Computed values

As measured, unstrained ZnSe (cubic, F-43m) has a band gap of 2.67 eV (300 K). HSE12s gives cubic ZnSe ([110] axis strained uniaxially by +1%) a calculated direct band gap of 2.581 eV.